First-principles data

Formula	Symmetry	System	Theory	Remark	Result
Ga₃AlCr	R-3m	-	WC	doubtful	N(E) within ~0.4 eV of E_F 0.226 states/eV per atom
GaY₂P	C2/m	-	PBEsol	-	N(E) within ~0.4 eV of E_F 0.491 states/eV per atom; highest phonon frequency at q = 0 for the cell used in the calculation 309.5 1/cm
Sn₂Zn₄CdMg₅	I4/mmm	+1.6% (001) biaxial strain	HSE06	-	N(E) within ~0.4 eV of E_F 0.310 states/eV per atom
Pt₂MnMg	Pmmm	+2.25% axial strain along [110] at fixed cross-section	AM05	-	N(E) within ~0.4 eV of E_F 0.363 states/eV per atom; largest on-site spin moment 3.845 Bohr magnetons
Pd₂MgCa₂	C2/m	-	r²SCAN+D3(BJ)	-	N(E) within ~0.4 eV of E_F 0.400 states/eV per atom
AlB2-type TiB₂	P6/mmm	-	PBEsol	-	N(E) within ~0.4 eV of E_F 0.141 states/eV per atom; orientationally averaged unscreened plasma frequency 3.674 eV; intraband plasma energy for polarisation parallel to the basal plane 3.788 eV; c-axis unscreened plasma energy 3.435 eV; product of resistivity and electron mean free path, averaged over directions 21.95 10⁻¹⁶ Ω m²; resistivity–mean free path product in the basal plane 20.09 10⁻¹⁶ Ω m²
Ag₄Rh	I4/m	-	AM05	-	N(E) within ~0.4 eV of E_F 0.630 states/eV per atom
Ir₇NiTa₄	C2/m	-	optB86b-vdW	-	N(E) within ~0.4 eV of E_F 0.589 states/eV per atom
CaNbO3	I4/mcm	-	r²SCAN	-	N(E) within ~0.4 eV of E_F 0.312 states/eV per atom
L12 Pd₃Cr	-	-	HSE06	-	N(E) within ~0.4 eV of E_F 0.819 states/eV per atom; DOS spin polarization near E_F -17.81 %; largest on-site spin moment 3.847 Bohr magnetons
TaSrP₂O₈	C2/m	in the unit cell of SrVP₂O₈	HSE06	-	N(E) within ~0.4 eV of E_F 0.170 states/eV per atom
Al₂RuSc₃	P4/mmm	-	r²SCAN	-	N(E) within ~0.4 eV of E_F 0.356 states/eV per atom
Ga₃Ba₂Si	P6/mmm	-2% (11-20) biaxial strain	optPBE-vdW	-	N(E) within ~0.4 eV of E_F 0.495 states/eV per atom; total energy per atom referenced to zero strain 6.975 meV/atom; mean in-plane normal stress in the tension-positive convention -2.029 GPa
In₃Zn₂AlPt₃Ba₃	Cm	-	r²SCAN	-	N(E) within ~0.4 eV of E_F 0.522 states/eV per atom; highest phonon frequency at q = 0 for the cell used in the calculation 313.1 1/cm
GaScSe₂Te	Imm2	-	rev-vdW-DF2	-	N(E) within ~0.4 eV of E_F 0.450 states/eV per atom; energy of mixing ΔE_mix (reference states: Sc₂Se₂Te and Ga₂Se₂Te, both in space group Immm) 73.59 meV/atom
NiCo₃AgNb	R3m	-	PBEsol	-	N(E) within ~0.4 eV of E_F 1.112 states/eV per atom; DOS spin polarization near E_F -39.93 %; G_H 103.1 GPa; Hill-averaged Young's modulus 267.4 GPa; highest phonon frequency at q = 0 for the cell used in the calculation 394.8 1/cm; largest on-site spin moment 0.872 Bohr magnetons
La2CuAuZn4Sn2	Amm2	-	WC	-	N(E) within ~0.4 eV of E_F 0.415 states/eV per atom
Al₂NbTi	Pmn2₁	-	AM05	-	N(E) within ~0.4 eV of E_F 0.678 states/eV per atom
CrTiTaC3	Imm2	-	HISS	-	N(E) within ~0.4 eV of E_F 0.102 states/eV per atom; DOS spin polarization near E_F 8.99 %; largest on-site spin moment 2.580 Bohr magnetons
CuS	P6₃mc	-2.4% (0001) biaxial strain	HSE06	-	N(E) within ~0.4 eV of E_F 0.589 states/eV per atom; mean in-plane normal stress in the tension-positive convention -1.756 GPa
Fe6Co3SiGe2	C2/m	-	HSE06	-	N(E) within ~0.4 eV of E_F 0.283 states/eV per atom; DOS spin polarization near E_F -10.91 %; largest on-site spin moment 3.177 Bohr magnetons; energy of mixing ΔE_mix (reference states: Fe₂CoGe and Fe₂CoSi, both in space group P4/mmm) 2.148 meV/atom
Hf₆C	P-31m	-	LDA	-	N(E) within ~0.4 eV of E_F 0.847 states/eV per atom
In₆N₃S₂O	C2/m	-	vdW-DF3-opt2	-	N(E) within ~0.4 eV of E_F 0.252 states/eV per atom
Ni3PtAl8	Pm-3m	-	r²SCAN	-	N(E) within ~0.4 eV of E_F 0.412 states/eV per atom; energy of mixing ΔE_mix (reference states: PtAl₂ and NiAl₂, both in space group Fm-3m) 3.854 meV/atom
Pt₂FeTi	Fmmm	-	HSE06	-	N(E) within ~0.4 eV of E_F 0.340 states/eV per atom; DOS spin polarization near E_F -11.85 %; largest on-site spin moment 3.396 Bohr magnetons
Mg₅CaGe₂O₂	Imm2	-	LDA	-	N(E) within ~0.4 eV of E_F 0.127 states/eV per atom; energy of mixing ΔE_mix (reference states: Ca₃GeO and Mg₃GeO, both in space group Imma) 12.53 meV/atom
Sn₂Sc₆SiTe₃	C2/m	P = 1.5 GPa	HSE06	-	N(E) within ~0.4 eV of E_F 0.168 states/eV per atom
CaZn2GaAl	C2	-	r²SCAN+D3(BJ)-ATM	-	N(E) within ~0.4 eV of E_F 0.325 states/eV per atom
AlGaNAs	Pmn2₁	-	optB88-vdW	-	N(E) within ~0.4 eV of E_F 0.058 states/eV per atom
Ti₂Te₅Se	Pm	-	r²SCAN	-	N(E) within ~0.4 eV of E_F 0.306 states/eV per atom
Sn₂SiGe₂	R3m	-	BEEF-vdW	-	N(E) within ~0.4 eV of E_F 0.081 states/eV per atom; energy of mixing ΔE_mix (reference states: Sn₂Si₃ and Sn₂Ge₃, both in space group R3m) 9.151 meV/atom
PdCoMn₄Mo₆	I4/mmm	in the unit cell of V₆Mn₄CoPd	PBEsol	-	N(E) within ~0.4 eV of E_F 1.066 states/eV per atom; DOS spin polarization near E_F -3.44 %; largest on-site spin moment 0.743 Bohr magnetons